We ran SevenNet-l3i5 (machine-learned potential) on BaIrAlO6 [P-31m] and found that its shear modulus (Hill average) is 29.34 GPa, its Young's modulus (Hill average) is 77.76 GPa, its highest zone-centre vibration of the computed cell is 615.8 cm⁻¹, its energy relative to the P312 order is 106.6 meV/atom, its Poisson's ratio (Hill average) is 0.325 and its longitudinal speed of sound in a polycrystal is 4.481 km/s.